Calculated properties

[HISS] near-interface N vacancy in Si3N4/GaN(1-100), 0.5 angstroms inside the GaN from interface 2, at a site with 3 Ga and 1 Si bonds (remark: one site in one model; one charge is only metastable; the same calculation in HSE06 missed its lab check): (-1/-2) charge transition level above the VBM of GaN = 4.79 eV, (-1/-3) charge transition level above the VBM of GaN = 4.68 eV, (-2/-3) charge transition level above the VBM of GaN = 4.56 eV
[HSE06 on r²SCAN geometries] amorphous phase of InGaZnO4 (3 K/ps quench), O atom (bonded to 1 In, 1 Ga and 1 Zn; 3.75 Å from the defect) at interstitial H (charge +1; as a hydroxyl; nearest metals Zn at 2.3 Å, Zn at 2.4 Å, Zn at 2.5 Å, Ga at 2.6 Å and In at 2.9 Å) (remark: such values missed their lab check; a learned potential made the glass; includes a lasting rearrangement of the glass): nuclear quadrupole coupling constant C_Q of ¹⁷O = 5.53 MHz
[r²SCAN+rVV10] clean (001) surface of anatase TiO2 with 3.1 O nm⁻² exchanged for F at a ratio of 2 F per O, cell area 1.28 nm² (remark: the starting surface has a lower form): HOMO level of the slab's upper half relative to vacuum = -8.89 eV, E_CBM − E_vac for the slab's top half = -6.06 eV
[rev-vdW-DF2] substitutional Sn at the Mo site 2.3 Å below the Mo/Si-terminated (110) surface of tetragonal MoSi2: vertical position of Sn above the clean surface's outermost atoms = -1.65 Å, off-site displacement of Sn = 0.66 Å, d_min(Sn–Si) = 2.75 Å, d_min(Sn–Mo) = 2.80 Å, atoms-in-molecules (AIM) charge of tin = 0.32 e, maximum atomic displacement d_max in the host = 0.81 Å
[RPBE//r²SCAN+rVV10] Sc2O3 (bixbyite), (111) surface, no adsorbates, reaction Sc(hfac)2* + Hhfac(g) → Sc(hfac)3* + H* (on O) at a top Sc atom (originally bonded to 5 O), cell area 1.67 nm² (remark: not checked against measurements; a state may be metastable; crowded by its periodic images; the last uptake includes an O atom's return to its site): ligand-uptake reaction energy = -0.16 eV
[ωB97M-V//ωB97X-D3(BJ)] gas-phase dissociative ionization e⁻ + SiEt(NMe2) → SiEt + NMe2⁺ (rearranged) + 2 e⁻ (remark: not checked against measurements): thermochemical threshold Eth(0 K) = 9.79 eV
[LDA on r²SCAN+rVV10 geometries] (001)-oriented polar orthorhombic ZrO2 (space group Pca2_1) between short-circuited (110)-oriented molybdenum electrodes, 8 cation planes thick, bcc Mo strained to fit the film, abrupt single-domain model, polarization counted from cubic fluorite, with 1/2 O removed and 1/2 N added for each outermost cation at its top interface, polarized away from the top interface (remark: not checked against measurements): internal electric field along the film normal (positive along the polarization) = 0.5 MV/cm
[LDA] SrHfO3 (perovskite, 8 f.u.) with 1 Bi-for-Sr and 1 Li-for-Sr substitutions, min-energy config. found, stress = 0, SG Pm, axes apc ≤ bpc ≤ cpc (remark: not checked against measurements; the cell is polar, so this may be a frozen ferroelectric's response; includes local shifts around the defects): P_ion (formal charges) = 14.6 μC/cm2
[PBEsol] H/Ir(110) (single adatom) (remark: not checked against measurements): Eb of the adatom relative to the free atom (negative = bound) = -3.004 eV
[DD-PBE0 on HSE06 geometries] wurtzite GaN (P63mc), Be on Ga's site next to P on N's site, charge 0, spin 1/2, about Cs symmetry, nucleus: N with 1 Be at 1.73 Å and 3 Ga at 1.96 to 1.97 Å, 2.99 Å from the atom with the most spin, mean of 2 alike: ¹⁴N isotropic hyperfine coupling constant = 9.91 MHz, ¹⁴N dipolar HFCC A_dip (A∥ = A_iso + 2A_dip) = 3.92 MHz, CQ(¹⁴N) = -0.91 MHz, Voronoi spin population of the atom = 0.075 electrons
[optB88-vdW on rev-vdW-DF2 geometries] clean copper (100) surface, ordered monolayer of the carboxylic acid C12H25NO2 (R-COOH → RCOO* + ½ H2, R = 11-aminoundecyl), 4.51 molecules per square nanometre, with 2 in the computational cell (remark: this kind of calculation missed its lab check; such changes were mostly too negative; noisy by about 0.05 eV): Φ_coated − Φ_uncoated = -1.51 eV
[r²SCAN with half a core hole] amorphous In-Ga oxide (In:Ga = 2:1), O atom (of a hydroxyl; neighbours Ga at 1.91 Å (which has 5 O), Ga at 2.08 Å (5 O), In at 2.52 Å (6 O); H at 0.978 Å; 0.98 Å from the defect) at interstitial H (charge +1; as a hydroxyl; nearest metals Ga at 2.4 Å, In at 2.4 Å, Ga at 2.6 Å, Ga at 2.6 Å and In at 2.8 Å), 1 eV broadening, energy scale calibrated to ZnO's measured peak (remark: such values missed their lab check; a learned potential made the glass; includes a lasting rearrangement of the glass): oxygen K-edge XAS onset (0.25 Mb cross-section threshold) = 534.09 eV, O K-edge XAS centroid (528–548 eV) = 540.19 eV, X-ray absorption peak energy Ep (O K edge, 1st of 2 peaks) = 537.2 eV, absorption peak position E_peak at the O K edge (peak 2 of 2) = 541.2 eV
[r²SCAN] N diffusion along the (10-11)[1-210] symmetric tilt grain boundary in hcp Ti (remark: this method missed its lab check): migration activation energy Em of the N interstitial along [1-210] = 2.17 eV, migration activation energy Em of the N interstitial along [10-1-2] = 2.49 eV
[LDA] perovskite (BaTiO3)_8 containing 1 Ba-site Sr and 1 Ti-site Hf, single quasirandom supercell, lattice fixed at its zero-stress parameters, R3m phase, a ≤ b ≤ c in pseudocubic notation, single-domain state at 0 K (remark: the same calculation in r2SCAN+rVV10 missed its lab check; the cell is polar, so this may be a frozen ferroelectric's response): minimum principal static relative permittivity = 44.2, middle eigenvalue of ε_static = 71.4, largest principal static dielectric constant = 71.4
[rev-vdW-DF2] scission of surface-bound CHCCHCH2CHC into surface-bound CCHCH2CHC and CH on Pt(111) (remark: this method missed its lab check; the saddle has no imaginary mode on a rigid slab): activation energy from the adsorbed reactant = 0.93 eV
[HSE06+D3(BJ)//r²SCAN+rVV10] a single Pd adatom on monolayer MoTe2 (remark: the same calculation in r2SCAN+rVV10 missed its lab check on metal adatoms): Eb of the adatom relative to the free atom (negative = bound) = -2.656 eV
[ωB97M-V/SMD//B3LYP-D4] reaction of GaCl2(H2O)–NHGa(OH)2(H2O) (model compound for GaN) with HF and the H3O⁺ ion that cleaves the Ga–N linkage in water, 3 additional explicit water molecules, 1 M preassociated etchant, incoming ligand binds to the metal first (remark: this method missed its lab check; the change with temperature is unreliable; the metal has fewer neighbors than in many solids, so may react far more easily than its film; the metal may hold too few waters; ωB97M-V's barriers on metals are below measured ones; forms with a further bridge, which can be much lower, were left out): maximum Gibbs energy rise from the reactants or any minimum to a later transition state at 80 °C = 64.7 kJ/mol, log10 of the Eyring rate constant per bond (s⁻¹) at 80 °C and 1 M preassociated etchant = 3.3
[optB86b-vdW on r²SCAN geometries] hexagonal Ti2AlC (P63/mmc, #194), Cd diffusion via vacancies, on the Al sublattice, in a pair with one Al vacancy (remark: not checked against measurements): solute–vacancy binding enthalpy at 0 K (positive when the pair is bound) = 0.11 eV
[HISS] O3≡Si• dangling bond near the SiO2/Si(001) interface, 3.1 Å into the amorphous SiO2 from interface 1, total charge 0, reaction: Si-Cl + H2O → Si-OH + HCl (remark: one path at one site in one model; the top is that of the reactants' approach, before the bond breaks; not checked against measurements): transition-state energy relative to the isolated neutral passivated site and gas-phase H2O = 0.69 eV
[HSE06] an O vacancy near the interface of HfO2/SiO2 on Si(001), 2.3 Å into the amorphous SiO2 from interface 3, the second interface of SiO2 with HfO2, at a site bonded to 2 Si, Fermi level at the VBM of Si, against O2 molecules (remark: one site in one model; not checked against measurements): E_f (q = 0) = 5.68 eV
[HSE06] diamond (carbon), Be on a lattice site complexed with Mg on a lattice site, charge 0, spin 1, about C3v symmetry, nucleus: C with 4 C at 1.54 to 1.55 Å, 2.52 Å from the atom with the most spin, mean of 3 alike: smallest-magnitude principal value of the ¹³C hyperfine tensor = 1.72 MHz, middle principal component of the carbon-13 HFC tensor (ordered by magnitude) = 3.40 MHz, largest-magnitude principal value of the ¹³C hyperfine tensor = 3.69 MHz, core-polarization contribution to the ¹³C isotropic hyperfine coupling constant = -0.83 MHz
[PBEsol] β-Si3N4(0001) with 6.0 NH2/nm² and 6.0 NH/nm², band of the N-H stretch of hydrogen-bonded NH bonded to two Si (one mode per cell) at the reacting site after the step N-H* + B2H6 → N-B2H5* + H2, simulation cell of 1.5 nm² (remark: not checked against measurements; the product may have lower forms): per-cell infrared absorption intensity for light polarized normal to the surface = 32 km/mol
[HSE06] orthorhombic hafnia (Pca21, #29), Hf-site La complexed with Hf-site Ta, charge +1, spin 1/2, about C1 symmetry, nucleus: Ta with 7 O at 1.93 to 2.24 Å, part of the defect, 5.1 Å from the atom with the most spin (remark: transition-metal guests' couplings missed their lab check; a lower, rearranged state exists; the PAW potential made test molecules' isotropic parts too large; the electron may be partly the host's own; the isotropic part lacks core polarization; in a test radical the isotropic part was over 25% off the all-electron value): A(¹⁸¹Ta) principal component (smallest in magnitude) = -0.79 MHz, intermediate-magnitude principal value of the ¹⁸¹Ta hyperfine coupling tensor = -1.16 MHz, ¹⁸¹Ta hyperfine tensor principal value of largest magnitude = -1.24 MHz
[r²SCAN] a-InZnO (In:Zn = 2:1), O atom (bonded to 2 In and 2 Zn; 2.71 Å from the defect) at an O vacancy holding two H (charge 0; as two H on metals; the missing O was bonded to 3 In and 1 Zn; nearest metals In at 2.0 Å, In at 2.1 Å, In at 2.4 Å, Zn at 2.7 Å and In at 3.3 Å) (remark: such values missed their lab check; a learned potential made the glass): nuclear quadrupole coupling constant C_Q of ¹⁷O = -2.10 MHz, quadrupolar asymmetry = 0.55